Simulation summary

RhPd$_{8}$ (space group I4/mmm, #139), +2.25% biaxial strain in the (001) plane
functional: DFT-r2SCAN
lattice constant a: 8.464 Å
lattice constant c: 3.769 Å
density: 11.74 g/cm³
mean distance to the nearest neighbour: 2.734 Å
shortest distance from Pd to its first shell of neighbours: 2.730 Å
longest distance from Pd to its first shell of neighbours: 2.847 Å

BaFeRhO$_{6}$ (space group P312, #149), at 1.5 GPa
functional: DFT-PBEsol
remark: doubtful
lattice constant a: 5.061 Å
lattice constant c: 5.485 Å
density: 5.352 g/cm³
mean distance to the nearest neighbour: 1.925 Å

ordered AlP$_{0.8}$Sb$_{0.2}$ (space group R3m, #160), +1.5% uniaxial strain along [0001]
functional: DFT-HSE06
lattice constant a: 3.949 Å
lattice constant c: 49.44 Å
density: 2.840 g/cm³
mean distance to the nearest neighbour: 2.408 Å
shortest distance from P to its first shell of neighbours: 2.383 Å
longest distance from P to its first shell of neighbours: 2.409 Å

PdNiPtSi$_{2}$ (space group Pmc2$_{1}$, #26), -1.2% biaxial strain in the (100) plane
functional: DFT-r2SCAN
lattice constant a: 2.951 Å
lattice constant b: 6.751 Å
lattice constant c: 6.607 Å
density: 10.51 g/cm³
mean distance to the nearest neighbour: 2.402 Å
shortest distance from Si to its first shell of neighbours: 2.385 Å

CaIrO3-type aluminum(III) oxide, at 3 GPa
functional: DFT-HSE06
lattice constant a: 2.639 Å
lattice constant b: 8.803 Å
lattice constant c: 6.906 Å
density: 4.221 g/cm³
mean distance to the nearest neighbour: 1.856 Å
shortest distance from Al to its first shell of neighbours: 1.855 Å
experimental value: Al2O3 (phase not stated) at ambient pressure: density = 3.98 g/cm³ (single crystal, whisker)

TaIr3Mg2 (space group P4/mmm), at 5 GPa
functional: DFT-r2SCAN
lattice constant a: 3.153 Å
lattice constant c: 9.045 Å
density: 14.89 g/cm³
mean distance to the nearest neighbour: 2.656 Å
mean distance from the Mg site to its 8 nearest neighbours: 2.701 Å

Cs$_{2}$ScI$_{5}$ (space group P4/mmm, #123)
functional: DFT-HSE06
lattice constant a: 8.464 Å
lattice constant c: 5.780 Å
density: 3.791 g/cm³
mean distance to the nearest neighbour: 3.196 Å
shortest distance from I to its first shell of neighbours: 2.871 Å
longest distance from I to its first shell of neighbours: 2.890 Å

MgV$_{5}$O$_{12}$ (space group C2, #5), +1% uniaxial strain along [100]
functional: DFT-HSE06
lattice constant a: 10.10 Å
lattice constant b: 8.998 Å
lattice constant c: 5.776 Å
density: 3.191 g/cm³
mean distance to the nearest neighbour: 1.715 Å
shortest distance from Mg to its first shell of neighbours: 2.060 Å